First-principles data

Ti8CuNi2Pt in I4/mmm was studied in DFT-LDA (remark: doubtful: it includes the strain energy of another functional's geometry), where its energy of mixing from Ti4NiPt and Ti4CuNi in the P4/mmm structure equals -6.041 meV/atom.